Simulation summary

TASK gives an O vacancy near the a-Al2O3/c-In2O3(001) (bixbyite) interface (d = 1.1 Å from interface 2 into a-Al2O3, first shell 3 Al / 1 In) (remark: one site in one model; one charge is only metastable; a nearby site is lower; a lower state of another sort isn't counted; not converged with the cell's size; a charge may be bound only by the small cell; a lower structure may be missing; the same calculation in HSE06 missed its lab check) a transition level above valence band of bixbyite In2O3 (+2/+1) of 3.68 eV.